{"compound": "SnCaSrGeSe4", "space_group": "P-1, #2", "method": "DFT (r2SCAN)", "energy relative to the ordered P2/m structure [meV atom⁻¹]": -25.27}